Simulation summary

Calculations on the reaction Si-O + H2S → Si-SH + H-O of one molecule with one Si-O bond in amorphous SiO2 (at one 1.62 Å bond picked as typical, with the attacked Si bonded to 4 O, and the leaving O to 2 Si at an angle of 142° to the bond) with PBE0-D3(BJ) on r2SCAN+rVV10 geometries (remark: barely checked against measurements; a learned potential made the glass; probably about 0.2 eV too low, to judge by coupled cluster on molecules) yield a barrier height ΔE‡ relative to the infinitely separated molecule and glass of 2.07 eV and an E<sub>TS</sub> − E(lowest state of the molecule beside the bond) of 2.43 eV. Calculations on the reaction [C4H9S]* + Hf(NO3)4 → NO3* + [C4H9S]Hf(NO3)3 at a full inhibitor layer of butanethiol (bound by BuSH → C4H9S* + ½ H2; 5.7 per nm²), less one molecule per cell, on bare Ru(0001) slab (slab cell with a surface area of 1.57 nm²) with rev-vdW-DF2//r2SCAN+rVV10 (remark: not checked against measurements; from a constrained structure, not a true saddle; the top may be a constrained point on the way into the layer) yield an E<sub>TS</sub> − E(separated reactants) of 0.17 eV. With r2SCAN+rVV10, we obtain for the reaction [C11H19O2]* + MoCl5 → Cl* + [C11H19O2]MoCl4 at a full inhibitor layer of 2,2,6,6-tetramethyl-3,5-heptanedione (enol) (bound by Hthd + NH2* → C11H19O2* + NH3; 1.7 per nm²), less one molecule per cell, on a-Si<sub>3</sub>N<sub>4</sub> slab terminated by NH<sub>2</sub> (4.3 nm⁻²) and NH (4.3 nm⁻²) (slab cell with a surface area of 1.16 nm²) (remark: not checked against measurements; a higher saddle may lie on the way; from a constrained structure, not a true saddle; its edge-sharing tetrahedra may be unusually reactive; one patch of a glass that a learned potential made; the reference layer relaxed to a lower form; the slab has a lower form) an E<sub>TS</sub> − E(separated reactants) of 2.50 eV. Calculations on the reaction [S]* + Hf(NEtMe)4 → NEtMe* + [S]Hf(NEtMe)3* (Hf(NEtMe)4 = tetrakis(ethylmethylamido)hafnium) at a full inhibitor layer of butanethiol (bound by BuSH → C4H9* + S* + ½ H2; 2.7 per nm²) on bare W(110) slab (slab cell with a surface area of 1.48 nm²) with rev-vdW-DF2//r2SCAN+rVV10 (remark: not checked against measurements; an unconfirmed saddle) yield an E<sub>TS</sub> − E(separated reactants) of 0.76 eV. With ωB97M-V//r2SCAN+rVV10, we obtain for the reaction O-H* + HfCp2Me2 → O-Hf(C5H5)2Me* + CH4 (HfCp2Me2 = bis(cyclopentadienyl)dimethylhafnium) at a full inhibitor layer of (dimethylamino)trimethylsilane (bound by SiMe3(NMe2) + H* → SiC3H9* + C2H7N; 2.5 per nm²) on amorphous HfO2 with 6.7 OH per nm² (1.19 nm² cell) (remark: not checked against measurements; one patch of a glass that a learned potential made) an E<sub>TS</sub> − E(separated reactants) of 1.38 eV, a transition-state energy relative to the adsorbed state of 2.28 eV, a ΔE‡ shift of the TS level by the inhibitor (inhibited − uninhibited, best site on each) of 1.72 eV, a reaction energy from the separated reactants to the adsorbed products of -0.87 eV and an overall reaction energy, separated reactants to separated products of -0.70 eV. Calculations on the reaction MoCl5 → MoCl4* + Cl* at a full inhibitor layer of aniline (bound by aniline + OH* → C6H6N* + H2O; 4.5 per nm²) on a-Al<sub>2</sub>O<sub>3</sub> with a surface OH coverage of 7.2 per nm² (slab cell with a surface area of 1.11 nm²) with HSE06-D3(BJ)//r2SCAN+rVV10 (remark: not checked against measurements; a structure isn't fully relaxed; from a constrained structure, not a true saddle; one patch of a glass that a learned potential made; the slab has a lower form) yield an E<sub>TS</sub> − E(separated reactants) of 2.60 eV and a ΔE‡ shift of the TS level by the inhibitor (inhibited − uninhibited, best site on each) of 4.56 eV.